Calculated properties

- B2 Nb1 Ni2 (space group No. 139): DFT-r2SCAN magnitude of C_Q(Ni) 5.20 MHz, highest ν_NQR(Ni) 2.69 MHz, electric field gradient (EFG) V_zz at boron nuclei -0.16 ×10²¹ V/m², η of the EFG at B 0.09, magnitude of C_Q(B) 0.156 MHz, highest ν_NQR(B) 0.078 MHz
- Pd2 Sb1 Sr1 (space group No. 62): DFT-r2SCAN magnitude of C_Q(Pd) 118 MHz, highest ν_NQR(Pd) 31.8 MHz, electric field gradient (EFG) V_zz at antimony nuclei 14.7 ×10²¹ V/m², η of the EFG at Sb 0.40, magnitude of C_Q(Sb) 193 MHz, highest ν_NQR(Sb) 56.2 MHz
- Mg4 N8 Ta3 Zn1 (space group No. 166): DFT-r2SCAN magnitude of C_Q(Ta) 773 MHz, highest ν_NQR(Ta) 162 MHz
- Ge2 Pt3 Sr1 (space group No. 191): DFT-r2SCAN magnitude of C_Q(Ge) 37.0 MHz, highest ν_NQR(Ge) 6.16 MHz
- Gd1 Ge1 K1 Se4 (space group No. 4): r2SCAN+rVV10 magnitude of C_Q(Gd) 221 MHz, highest ν_NQR(Gd) 115 MHz, electric field gradient (EFG) V_zz at germanium nuclei -2.06 ×10²¹ V/m², η of the EFG at Ge 0.89, magnitude of C_Q(Ge) 9.77 MHz, highest ν_NQR(Ge) 1.52 MHz
- Cu1 K1 Mn1 Se3 (space group No. 11): DFT-r2SCAN magnitude of C_Q(Cu) 10.8 MHz, highest ν_NQR(Cu) 5.88 MHz, electric field gradient (EFG) V_zz at manganese nuclei 0.57 ×10²¹ V/m², η of the EFG at Mn 0.34, magnitude of C_Q(Mn) 4.53 MHz, highest ν_NQR(Mn) 1.33 MHz
- Cs1 Se3 V1 (space group No. 20): r2SCAN+rVV10 magnitude of C_Q(V) 3.87 MHz, highest ν_NQR(V) 0.793 MHz
- Au3 Mg1 Pd3 (space group No. 176): DFT-r2SCAN magnitude of C_Q(Pd) 35.7 MHz, highest ν_NQR(Pd) 10.4 MHz
- rubidium tetrachlorogallate (space group No. 62): r2SCAN+rVV10 magnitude of C_Q(Ga) 3.35 MHz, highest ν_NQR(Ga) 1.74 MHz
- Be1 Cu2 Ge1 Se4 (space group No. 121): DFT-r2SCAN magnitude of C_Q(Be) 0.068 MHz, highest ν_NQR(Be) 0.034 MHz, electric field gradient (EFG) V_zz at germanium nuclei 2.17 ×10²¹ V/m², η of the EFG at Ge 0.00, magnitude of C_Q(Ge) 10.3 MHz, highest ν_NQR(Ge) 1.71 MHz
- Ca1 Ga2 Zn10 (space group No. 69): DFT-r2SCAN magnitude of C_Q(Ga) 10.8 MHz, highest ν_NQR(Ga) 5.68 MHz
- C₁₀H₂₀I₂N₂O₂Si₂ (space group No. 14): r2SCAN+rVV10 magnitude of C_Q(I) 317 MHz, highest ν_NQR(I) 93.5 MHz
- Ac2 Mg1 Mn1 S6 (space group No. 14): DFT-r2SCAN magnitude of C_Q(Mn) 12.7 MHz, highest ν_NQR(Mn) 3.80 MHz, electric field gradient (EFG) V_zz at actinium nuclei -10.8 ×10²¹ V/m², η of the EFG at Ac 1
- V2Pt9Ga (space group P4/mmm): DFT-r2SCAN magnitude of C_Q(Ga) 2.29 MHz, highest ν_NQR(Ga) 1.14 MHz
- Pt3 Sc1 Zn2 (space group No. 123): DFT-r2SCAN magnitude of C_Q(Zn) 2.07 MHz, highest ν_NQR(Zn) 0.621 MHz
- Ir4 Sc1 Zn1 Zr2 (space group No. 166): DFT-r2SCAN magnitude of C_Q(Zr) 3.04 MHz, highest ν_NQR(Zr) 0.911 MHz, electric field gradient (EFG) V_zz at zinc nuclei 0.20 ×10²¹ V/m², η of the EFG at Zn 0.00, magnitude of C_Q(Zn) 0.579 MHz, highest ν_NQR(Zn) 0.174 MHz
- Cs1 Se3 U1 Zn1 (space group No. 63): r2SCAN+rVV10 magnitude of C_Q(Zn) 12.0 MHz, highest ν_NQR(Zn) 3.57 MHz
- Bi2 Mg1 O6 Ru1 (space group No. 14): DFT-r2SCAN magnitude of C_Q(Mg) 4.75 MHz, highest ν_NQR(Mg) 1.35 MHz, electric field gradient (EFG) V_zz at ruthenium nuclei 8.50 ×10²¹ V/m², η of the EFG at Ru 0.25, magnitude of C_Q(Ru) 94.6 MHz, highest ν_NQR(Ru) 28.0 MHz
- SrCuSi4O10 (space group P4/ncc): r2SCAN+U magnitude of C_Q(Cu) 42.8 MHz, highest ν_NQR(Cu) 21.4 MHz, electric field gradient (EFG) V_zz at silicon nuclei -3.10 ×10²¹ V/m², η of the EFG at Si 0.29
- C16H12BrN (space group C2): r2SCAN+rVV10 magnitude of C_Q(Br) 554 MHz, highest ν_NQR(Br) 277 MHz
- Au1 Ge1 S1 (space group No. 31): DFT-r2SCAN magnitude of C_Q(S) 9.79 MHz, highest ν_NQR(S) 5.25 MHz
- As1 F6 H3 O1 (space group No. 2): r2SCAN+rVV10 magnitude of C_Q(O) 9.77 MHz, highest ν_NQR(O) 2.93 MHz
- Lu1 Na1 Se2 (space group No. 166): r2SCAN+rVV10 magnitude of C_Q(Lu) 71.3 MHz, highest ν_NQR(Lu) 15.3 MHz, electric field gradient (EFG) V_zz at selenium nuclei -0.096 ×10²¹ V/m², η of the EFG at Se 0.00
- Zn2CoF6 (space group C2/c): r2SCAN+U magnitude of C_Q(Co) 87.0 MHz, highest ν_NQR(Co) 18.1 MHz